At the level of a mean-field microkinetic model on rev-vdW-DF2 (worse than guessing on published processes), thermal ALD of Mo on Mo(111) from Mo(PhEt)2, then O2, then H2 (doses: 10 Pa for 2 s then 100 Pa for 10 s then 100 Pa for 10 s, with 5 s purges, PhEt: ethylbenzene) (remark: this model missed its lab check; the precursor already loosens a ligand as it lands; the model has no sink for the precursor's carbon, so any that stays limits growth; no sign that the precursor is stable; saturation is unsure, as dense layers rebuild the surface; rests on which adsorbates are assumed to crowd each other; the precursor may go on decomposing, so the real window may end far lower; the film may be impure) shows an ALD process window, max. temperature (50–400 °C scanned) of 400 °C.
At the PBE0-D3(BJ)/SMD//B3LYP-D4 level, H3O⁺-mediated Si–N hydrolysis in the SiN_x cluster model Si(NH2)2(OH)-NHSiH3 in aqueous acid (associative pathway, 2 additional explicit waters, etchant concentration 1 mol/L) (remark: this method missed its lab check; the change with temperature is unreliable; probably overstates the barrier, as another protonated group would leave first; ωB97M-V's Si-N barriers are far below those from measured etch rates) shows a per-bond log10 TST rate (rate in s⁻¹) for 1 M etchant at T = 80 °C of 4.4 and a per-bond log10 TST rate (rate in s⁻¹) for 1 M etchant at T = 160 °C of 5.7.
At the rev-vdW-DF2 level, an ordered monolayer of the aminosilane C14H16F17NSi (O-H* + R-SiMe2(NMe2) → O-SiMe2R* + HNMe2, R = 1H,1H,2H,2H-perfluorodecyl) on Si(111), with one OH on each top Si atom (areal density 2.23 nm⁻², 2-molecule supercell) (remark: not checked against measurements) shows an average reaction energy per adsorbate (uncoated surface and gas as reference, negative = favourable) of -1.42 eV and a monolayer formation energy per unit area from the uncoated surface and the gas (negative if favourable) of -3.2 eV/nm².
According to PBEsol ΔSCF on r2SCAN+rVV10 geometries, an F atom (bonded to C; one of 4 alike) of intact adsorbed hexafluorobutadiene on bare TiN(100) (coverage 0.86 per nm²) (remark: not checked against measurements; partly dissociated, with a bond stretched by over 18%; at best metastable, as a reacted form is lower) has a ΔE_B(F 1s) + Φ(adsorbate-free surface), relative to the average over 4 F bonded to C in gaseous C4F6 of -4.52 eV.
According to LAK on r2SCAN geometries, an O atom (bonded to 1 In and 2 Ga; 3.98 Å from the defect) at interstitial H (charge -1; as H on metal; nearest metals In at 1.8 Å, In at 2.3 Å, Ga at 2.4 Å, Ga at 2.6 Å and Ga at 2.9 Å) in amorphous In-Ga oxide (In:Ga = 3:1) (remark: such values missed their lab check; a learned potential made the glass; it may ionize in a larger cell; usually not the lowest form at this charge) has an electric quadrupole coupling constant C_Q of the O-17 nucleus of 3.78 MHz.
According to hybrid DFT (HSE06), chlorine substituting for oxygen in amorphous InGaZnO4 with a low density of 5.24 g/cm³ (at an O site with original Zn–O bonds of 2.02 and 2.04 Å and In–O bonds of 2.22 and 2.23 Å) (remark: a learned potential made the glass; not checked against measurements; one site in one model) has a Fermi level, counted upwards from the conduction band minimum, at which the ion takes two electrons and parts into a neutral O vacancy and a distant ion (charge +1) of 0.61 eV.
According to B3LYP-D4/C-PCM, the second transition state in the aqueous cleavage of the Si-N bond of Si(NHSiH3)2(NH2)-NHSiH3 (a cluster model of silicon nitride) by H2PO4⁻ (3 further explicit waters, etchant at 1 mol/L, associative path; at this point: H transfer) has a Si–N distance to the leaving group of 1.829 Å and an imaginary frequency magnitude of 1017 cm⁻¹.
At the DFT (r2SCAN) level, an In atom (bonded to 6 O; 4.00 Å from the defect) at interstitial H (charge -1; as H on metal; nearest metals In at 1.8 Å, In at 2.2 Å, In at 2.8 Å, In at 3.0 Å and In at 3.3 Å) in amorphous In-Zn oxide (In:Zn = 5:1) (remark: not checked against measurements; a learned potential made the glass; the structure isn't a minimum in HSE06; usually not the lowest form at this charge; without the cell's charged background, about 0.2 eV higher per unit of positive charge; with the core hole its sign may differ) shows an initial-state In 1s core-level binding energy shift relative to the In average in the defect-free film of -0.36 eV and an initial-state indium 1s core-electron binding energy minus that of the same atom without the defect of -0.36 eV.
At the rev-vdW-DF2 with HSE06 band edges level, Ar(i) in ferroelectric LiNbO3 (atoms exchanged with reservoirs of the pure elements) (remark: a lower state may be missing; the guest may have taken a host atom's site; not checked against measurements) shows a formation energy with the Fermi level at midgap of 4.38 eV and an equilibrium charge state for a mid-gap Fermi level of 0.00 e.
At the r2SCAN + T-matrix and Boltzmann transport level, Pt(Ga) in GaN (orientation-averaged, defect charge -1, spin moment 2 μ_B, concentration 1·10²⁰ cm⁻³, neglecting scattering by free electrons and holes) (remark: this method missed its lab check on dopants that give free carriers; the defect's scattering is probably a little low; leaves out scattering by the defect's spin or reorientation) shows a κ_lat at 300 K with boundary scattering (L = 20 nm) of 15.3 W/(m K), a κ_lat at 300 K with boundary scattering (L = 100 nm) of 30.3 W/(m K) and a κ_lat at 300 K with boundary scattering (L = 1000 nm) of 45.0 W/(m K).
At the hybrid DFT (HSE06) level, Ag(i) in bixbyite La2O3 (atoms exchanged with reservoirs of the pure elements) (remark: a lower state may be missing; not checked against measurements) shows a formation energy with the Fermi level at midgap of 2.41 eV, an equilibrium charge state for a mid-gap Fermi level of 1 e, a formation energy at the VBM for charge state +3 of -1.41 eV, a formation energy at the VBM for charge state +2 of -0.77 eV, a formation energy at the VBM for charge state +1 of -0.06 eV and a formation energy at the VBM for charge state -1 of 8.04 eV.
According to HISS, Cu(Si) in sinoite (Si2N2O) (spin magnetic moments of 1 and 0 μB in charge states -2 and -3, respectively) (remark: such values missed their lab check) has an emission FWHM at 0 K for hole capture in charge state -3 of 0.55 eV.
According to ωB97M-V/SMD//B3LYP-D4, HCl-mediated Ti–O bond scission in the TiO2 model cluster TiF3-OTi(OH)3 in water (with 3 extra waters treated explicitly, 1 mol L⁻¹ preassembled etchant, metal first coordinates the incoming group) (remark: this method missed its lab check; includes the metal's uptake of water; the metal may hold too few waters; forms with a further bridge, which can be much lower, were left out) has a G(reactant complex) − G(separated reactants) at 25 °C of -55.8 kJ/mol, a ΔG‡(TS1) vs. separated reactants (Ti–Cl formation, 25 °C) of -34.3 kJ/mol, a Gibbs energy change at 25 °C from the separated reactants to the first intermediate (bond uncleaved, metal bearing a new group other than water) of -66.5 kJ/mol, a relative Gibbs energy of TS2 (hydrogen transfer, 25 °C, separated reactants as zero) of -10.4 kJ/mol and a Gibbs free energy change from the isolated reactants to transition state 3 (titanium–oxygen bond scission) at 25 °C of -3.7 kJ/mol.
At the DFT (PBEsol) level, the band of the bend of CH bonded to two C and O (2 modes per cell) at the reacting site after the step O-HfCl3* + iPrOH → O-HfCl2(OiPr)* + HCl (earlier: HfCl4 binds at O-H and loses Cl as HCl) on hydroxylated α-cristobalite SiO2(101) (single silanols, 4.9 OH/nm²) (1.6 nm² per periodic cell) (remark: not checked against measurements; another conformer than in r2SCAN+rVV10; the product may have lower forms; rough, from few k-points) shows an I_IR per cell (in-plane, x + y) of 9.3 km/mol.
At the DFT (r2SCAN) level, Be(Zr) in baddeleyite (ZrO2) (spin magnetic moments of 1 and 0 μB in charge states -1 and -2, respectively) (remark: it has rearranged away from the named sites; one charge is never the lowest (negative U); such values missed their lab check) shows an effective phonon energy at charge -1, -1/-2 configuration coordinate of 31 meV, a Franck–Condon shift d_FC in charge state -2, from the geometry of charge state -1 of 1.23 eV, a dimensionless Huang–Rhys coupling constant S for the defect relaxing in charge state -2 from its charge -1 geometry of 27, an effective phonon energy at charge -2, -1/-2 configuration coordinate of 40 meV and a PL FWHM (0 K, electron capture, initial charge -1) of 0.62 eV.
At the LC-ωPBE-D3(BJ)/SMD//B3LYP-D4 level, the aqueous GeF3-OSiH3 + HCl reaction (Ge–O cleavage, SiGe oxide cluster model) (with 3 extra water molecules treated explicitly, 1 mol L⁻¹ preassembled etchant, via an associative pathway) (remark: this method missed its lab check; the change with temperature is unreliable) shows a log10(k_Eyring/s⁻¹) per bond at 80 °C with 1 mol/L pre-associated etchant of 7.4.
According to r2SCAN+rVV10, a single Ta adatom on W(110) under 3% of biaxial compression (remark: not checked against measurements) has an adatom migration barrier for hopping in the most favourable direction of 0.711 eV.
At the BEEF-vdW on rev-vdW-DF2 geometries level, an ordered monolayer of the sulfonic acid C12H26O3S (R-SO3H → RSO3* + ½ H2, R = dodecyl) on adsorbate-free Ni(111) surface (areal density 4.81 nm⁻², 1-molecule supercell) (remark: this kind of calculation missed its lab check; such changes were mostly too negative) shows a ΔΦ of -0.30 eV.
According to RPBE on r2SCAN geometries, Cd migration by the vacancy mechanism in VN (P-6m2) (on N's site, paired with a vacancy of N) (remark: not checked against measurements; a structure wasn't relaxed in its final electronic state; the host rearranges differently round the pair and the lone vacancy) has a vacancy–solute binding energy, positive for attraction of 1.04 eV.
According to LAK on r2SCAN geometries, a Ga atom (bonded to 4 O; 3.68 Å from the defect) at an O vacancy (charge +2; the missing O was bonded to 2 In and 1 Ga; nearest metals Ga at 2.1 Å, In at 2.2 Å, In at 2.4 Å, Ga at 2.9 Å and Ga at 3.4 Å) in amorphous InGaO_x (In/Ga = 1/2) (remark: such values missed their lab check; a learned potential made the glass) has a C_Q (e²qQ/h) of ⁷¹Ga of 11.9 MHz.
At the hybrid DFT (HSE06) level, Ir(Al) in AlN (charge +1, spin 1/2, about C1 symmetry, nucleus: Al with 4 N at 1.87 to 1.88 Å, 3.25 Å from the atom with the most spin) (remark: the sign means little, as η is near 1) shows a ²⁷Al quadrupolar coupling constant of 2.29 MHz and an asymmetry parameter η of 0.92.
According to binary-encounter-Bethe (BEB) theory on G0W0 levels//ωB97X-D3(BJ), gaseous GeH2Me (name: dihydrido(methyl)germanium) (remark: not checked against measurements) has a k_iz (Maxwellian, T_e = 2 eV) of 3.9e-16 m³/s, a k_iz (Maxwellian, T_e = 3 eV) of 2.5e-15 m³/s, a k_iz (Maxwellian, T_e = 5 eV) of 1.4e-14 m³/s and a k_iz (Maxwellian, T_e = 10 eV) of 6.5e-14 m³/s.
At the r2SCAN+rVV10 with HSE06 band edges + a hydrogenic model with r2SCAN's band mass level, Sn(Al) in ordered AlSb0.5As0.5 (P-4m2) (ordered alloy, at the chemical-potential limit that minimizes the defect formation energy, μ_Sn = -0.01 eV and μ_Al = -0.48 eV referenced to the elements) (remark: not checked against measurements) shows a formation energy at the VBM for charge state 0 of 1.05 eV.
At the PBEsol on r2SCAN geometries level, one impact of a neutral 50 eV Ar atom on initially bare monoclinic HfO2(-111), after adding 10.7 HF per nm² (0 K slab, normal-incidence trajectory whose line lies 1.26 Å from H 0.3 Å under the top and 1.79 Å from F 0.2 Å under the top) (remark: not checked against measurements; a longer run might end differently; one trajectory, not a mean) shows a post-impact energy of the relaxed slab and all species leaving it, kinetic energy excluded, with respect to the original slab and the isolated projectile of 1.17 eV.
According to DFT (r2SCAN), oxygen interstitial near the interface between orthorhombic HfO2(100) and amorphous SiO2 (1.2 Å from interface 1 in a-SiO2, bonded to 2 O for q = +2 and to 1 Hf + 1 Si for q = -2) (remark: one site in one model; one charge is only metastable; includes a wider rearrangement of the stack; the defect moves or rebonds away from this site; its depth differs with its charge; the same calculation in HSE06 missed its lab check) has a position of the +2/+1 level above the valence-band top of orthorhombic HfO2 of -0.23 eV.
At the PBEsol ΔSCF on r2SCAN+rVV10 geometries level, a surface Ru atom (bonded to 9 Ru, and to O of the adsorbate; 1.2 Å below the adsorbate-free surface's top heavy atom) beside intact adsorbed SO2 on O(2×2)/Ru(0001) surface with hcp-site O at 1/4 ML coverage (adsorption density 0.99 nm⁻²) shows a binding energy of the Ru 3d5/2 photoemission line (zero at the Fermi level, calibrated using one measured line) of 279.77 eV and a Ru 3d5/2 chemical shift referenced to the substrate's own Ru 3d5/2 line of -0.23 eV.
At the rev-vdW-DF2//r2SCAN+rVV10 level, Mo(CO)6 adsorbed on fluorinated bixbyite Y2O3(111), with 3.1 bridging F per nm² (coverage 0.52 per nm², intact) (remark: not checked against measurements; a bond of the surface opens) shows an adsorption energy (negative if bound) of -0.83 eV.
At the transition-state theory on HSE06-D3(BJ)//r2SCAN+rVV10 with a ωB97M-V cluster correction level, the reaction O-H* + TiCl4 → O-TiCl3* + HCl (first ligand exchange) on Si0.5Ge0.5(100), with OH on each dimer's Si and H on its Ge, on alternate sides of the row (1.22 nm² cell) (remark: r2SCAN+rVV10 missed its lab check on barriers; one random arrangement of the alloy) shows a log10 of the gas-surface reaction rate in s⁻¹ per free site at a reactant gas pressure of 1 Torr and 300 °C of 4.5, a log10 of the gas-surface reaction rate in s⁻¹ per free site at a reactant gas pressure of 1 Torr and 400 °C of 4.0, a log10(k/s⁻¹) from the adsorbed state at 100 °C of 5.4, a log10(k/s⁻¹) from the adsorbed state at 200 °C of 7.0, a log10(k/s⁻¹) from the adsorbed state at 300 °C of 8.1 and a log10(k/s⁻¹) from the adsorbed state at 400 °C of 8.8.
At the DD-PBE0 on r2SCAN geometries level, interstitial Zn in a-Si:H with 10 at.% H (total charge +2, E_F halfway between the band edges, sample mean over cells with the metal at each cell's lowest-energy site) (remark: not checked against measurements; a learned potential made the glass; charge or spin leaves the guest in some cells; an electronic state is unsure; the glass settled further in some cells) shows an incorporation energy relative to an isolated Zn atom of -0.23 eV.
At the DFT (r2SCAN) level, the polar Pca2₁ phase of HfO2 with 3.12 cat.% Be and compensating vacancies on 1.56% of O sites (ε = 0% (biaxial), (111) film, Hf31BeO63 SQS supercell, uniform P reversal, oxygen moving across the cation planes via a Pbcm structure) (remark: the same calculation in r2SCAN+rVV10 missed its lab check; real films switch at far lower fields) shows an E_c,int from the path's maximum slope, forward direction of 26.3 MV/cm and an E_c,int from the path's maximum slope, backward direction of 19.0 MV/cm.
At the DFT (r2SCAN) level, a Zn atom (bonded to 4 O; 3.08 Å from the defect) at interstitial H (charge -1; as H on metal; nearest metals Zn at 1.7 Å, Ga at 1.7 Å, Ga at 2.7 Å, Zn at 2.8 Å and Zn at 3.1 Å) in amorphous GaZnO_x (Ga/Zn = 1/2) (remark: not checked against measurements; a learned potential made the glass; usually not the lowest form at this charge; without the cell's charged background, about 0.2 eV higher per unit of positive charge; with the core hole its sign may differ) shows an initial-state Zn 1s core-level binding energy shift relative to the Zn average in the defect-free film of 0.00 eV and an initial-state zinc 1s core-electron binding energy minus that of the same atom without the defect of 0.11 eV.
According to DFT (r2SCAN), H interstitial in the interfacial region of Al2O3 on In-terminated (001) InP (0.3 Å into the InP from interface 2, the lower cation-terminated (001) face of InP against Al2O3, bonded to 1 O at charge +1, bonded to 1 O at charge -1, Fermi level at the VBM of InP, against H2 molecules) (remark: one site in one model; includes a wider rearrangement of the stack; not checked against measurements) has a ΔE_f, charge state +1 of -1.22 eV.